[r²SCAN+rVV10 with HSE06 band edges] tetragonal MgZnSe2 (magnesium zinc selenide) in P-4m2, vanadium on the magnesium site, alloy with an ordered atomic arrangement (remark: this method missed its lab check): lowest stable defect charge state = 0.00 e
[DD-RSH-CAM] cubic InAl3As4 (indium aluminum arsenide) in P-43m, potassium on the indium site, alloy with an ordered atomic arrangement: lowest stable defect charge state = -2 e
[HSE] zinc-blende ZnS in F-43m, arsenic on the zinc site: lowest stable defect charge state = -1 e
[HSE] α-quartz germanium(IV) oxide, platinum on the germanium site: lowest stable defect charge state = -2 e
[r²SCAN+rVV10 with HSE06 band edges] cubic Mg3CdTe4 (magnesium cadmium telluride) in P-43m, niobium on the magnesium site, alloy with an ordered atomic arrangement (remark: a further charge may be stable): lowest stable defect charge state = 0.00 e
[DD-RSH-CAM] wurtzite BeO in P63mc, Fe on Be's site (remark: a further charge may be stable; this method missed its lab check): lowest stable defect charge state = -4 e
[HSE] triclinic Ge4SeS3 in P-1, titanium on the germanium site, ordered-alloy cell, site 2i, S coordination number 3, mean interatomic distance to these S atoms 2.44 Å (remark: a charge may not be stable; this method missed its lab check): lowest stable defect charge state = -2 e
[DD-RSH-CAM] 3R-moly disulfide, scandium on the molybdenum site (remark: a charge may not be stable; this method missed its lab check): lowest stable defect charge state = -3 e
[HSE] α-aluminium trifluoride, bromine on the fluorine site: lowest stable defect charge state = 0.00 e
[HSE] anosovite-type tritantalum pentanitride, iridium on the tantalum site, 8f site, 6-fold N coordination, ⟨d⟩ = 2.09 Å: lowest stable defect charge state = -2 e
[DD-RSH-CAM] rutile magnesium difluoride in P42/mnm, iron interstitial (remark: a lower state may be missing; the guest may have taken a host atom's site; this method missed its lab check): lowest stable defect charge state = -2 e
[r²SCAN with HSE06 band edges] cubic boron monoarsenide, manganese interstitial (remark: a lower state may be missing): lowest stable defect charge state = -1 e
[r²SCAN with HSE06 band edges] orthorhombic lead(II) zirconate in Pbam, molybdenum on the zirconium site (remark: a charge may not be stable; a further charge may be stable): lowest stable defect charge state = -4 e
[r²SCAN with HSE06 band edges] tetragonal InAlP2 (indium aluminum phosphide) in P-4m2, ruthenium on the indium site (remark: a charge may not be stable): lowest stable defect charge state = -2 e
[HSE] alpha-Si3N4 in P31c, interstitial Mn (remark: a lower state may be missing; a charge may not be stable; the carriers may be the host's own; a further charge may be stable; this method missed its lab check): lowest stable defect charge state = -4 e
[DD-RSH-CAM] rhombohedral lanthanum aluminium oxide in R-3c, indium on the aluminum site (remark: a further charge may be stable): lowest stable defect charge state = 0.00 e
[DD-RSH-CAM] tetragonal GaAlSb2 (gallium aluminum antimonide) in P-4m2, hydrogen on the antimony site, alloy with an ordered atomic arrangement: lowest stable defect charge state = -2 e
[r²SCAN with HSE06 band edges] cubic MgZn3Se4 (magnesium zinc selenide) in P-43m, tantalum interstitial, alloy with an ordered atomic arrangement (remark: a lower state may be missing; a further charge may be stable): lowest stable defect charge state = -1 e
[HSE] gallium monoarsenide, tin on the arsenic site (remark: not checked against measurements): lowest stable defect charge state = -1 e